First-principles data

## reaction Ru(Me-amd)2(CO)2* → Ru(Me-amd)2(CO)* + CO* on Ru(0001) precovered with 1.3 Me-amd per nm², 1.59 nm² cell, Me-amd: N,N'-dimethylacetamidinate
rev-vdW-DF2 results
remark: this method missed its lab check on clean surfaces' barriers; the search may have missed a lower arrangement of the layer; the clean surface was searched harder than the layer
difference in gas-referenced transition-state energy between the covered and clean surfaces (covered − clean): 0.43 eV

## H elimination from Mo((CH₃)₃CN)2(N(CH₃)₂)2* to Mo(CH₃C(CH₂)(CH₃)N)((CH₃)₃CN)(N(CH₃)₂)2* + H* on the Mo(110) slab precovered by 9.1 CO species per nm², lateral cell area: 1.75 nm²
RPBE//rev-vdW-DF2 results
remark: the barrier may be far too high, as the path may not begin at the reactant's lowest pose; it binds differently on the clean surface
difference in gas-referenced transition-state energy between the covered and clean surfaces (covered − clean): 2.77 eV